First-principles data

r²SCAN ΔSCF on r²SCAN+rVV10 geometries gives a surface Zn atom (bonded to 4 O; 1.3 Å below the adsorbate-free surface's top heavy atom; one of 2 alike) beside intact adsorbed AlCl3 on hydroxylated wurtzite ZnO(0001), with 5.6 bridging OH per nm² (coverage 0.92 per nm²) (remark: its lab check passed, but had no case like this; the slab has an unscreened polarization field; partly dissociated, with a bond stretched by over 18%; the slab's own field lowers the top's lines by roughly 0.2 eV against the substrate's; at best metastable, as a reacted form is lower; a bond of the surface opens) a core-level Zn 2p3/2 binding-energy shift (relative to the substrate's own line) of 0.62 eV and an initial-state part of the Zn 2p3/2 shift (relative to the substrate's own line) of 0.39 eV.